First-principles data

ZrMgO3 [R3c, rhombohedral] by r2SCAN+rVV10 => electron DOS mass 9.60 m_0, hole density-of-states effective mass 20.66 m_0, minimum energy separation to the next conduction band for states near the CBM 0.00 eV, effective electron mass m_n* in the direction of lowest mass 2.03 m_0, m*_e along the heaviest axis 2.32 m_0, energy of the lowest opposite-spin conduction state above the conduction band minimum 0.00 eV
Ni4Li3SbO8 [C2/m, monoclinic] by r2SCAN+rVV10 => electron DOS mass 2.56 m_0, hole density-of-states effective mass 1.45 m_0, minimum energy separation to the next conduction band for states near the CBM 0.62 eV, effective electron mass m_n* in the direction of lowest mass 1.69 m_0, m*_e along the heaviest axis 2.21 m_0, energy of the lowest opposite-spin conduction state above the conduction band minimum 0.02 eV
Al2Sr3O6 [I4/mmm, tetragonal] by r2SCAN+rVV10 => electron DOS mass 0.75 m_0, hole density-of-states effective mass 2.18 m_0, minimum energy separation to the next conduction band for states near the CBM 1.64 eV, effective electron mass m_n* in the direction of lowest mass 0.58 m_0, m*_e along the heaviest axis 1.46 m_0, energy of the lowest opposite-spin conduction state above the conduction band minimum 0.00 eV
double perovskite YBa2SbO6 by DFT-r2SCAN => electron DOS mass 0.43 m_0, hole density-of-states effective mass 7.19 m_0, minimum energy separation to the next conduction band for states near the CBM 0.48 eV, effective electron mass m_n* in the direction of lowest mass 0.44 m_0, m*_e along the heaviest axis 0.44 m_0, energy of the lowest opposite-spin conduction state above the conduction band minimum 0.00 eV
Al3GaN4 [Pm, monoclinic] by a calculation of effective masses (r2SCAN on HSE06's structure, without spin-orbit coupling) => electron DOS mass 0.29 m_0, hole density-of-states effective mass 2.66 m_0, average hole effective mass 1.68 m_0, minimum energy separation to the next conduction band for states near the CBM 1.93 eV, effective electron mass m_n* in the direction of lowest mass 0.29 m_0, m*_e along the heaviest axis 0.31 m_0
BeZnSi2N4 [I-4, tetragonal] by DFT-r2SCAN => electron DOS mass 0.47 m_0, hole density-of-states effective mass 5.10 m_0, minimum energy separation to the next conduction band for states near the CBM 0.84 eV, effective electron mass m_n* in the direction of lowest mass 0.38 m_0, m*_e along the heaviest axis 0.73 m_0, energy of the lowest opposite-spin conduction state above the conduction band minimum 0.00 eV
SnIn2ZnO6 [R3, rhombohedral] by r2SCAN+rVV10 => electron DOS mass 0.21 m_0, hole density-of-states effective mass 7.25 m_0, minimum energy separation to the next conduction band for states near the CBM 4.06 eV, effective electron mass m_n* in the direction of lowest mass 0.21 m_0, m*_e along the heaviest axis 0.21 m_0, energy of the lowest opposite-spin conduction state above the conduction band minimum 0.00 eV
BaTe2 [I4/mcm, tetragonal] by r2SCAN+rVV10 => electron DOS mass 1.68 m_0, hole density-of-states effective mass 0.54 m_0, minimum energy separation to the next conduction band for states near the CBM 0.60 eV, effective electron mass m_n* in the direction of lowest mass 0.34 m_0, m*_e along the heaviest axis 1.65 m_0, energy of the lowest opposite-spin conduction state above the conduction band minimum 0.00 eV